Calculated properties

orthorhombic Sn2Si2CGe3 (Cmm2)
functional: r²SCAN
energy of formation: 0.2 eV/atom

orthorhombic W8Ru6CoNi intermetallic (Cmmm)
functional: r²SCAN
energy of formation: 0.1 eV/atom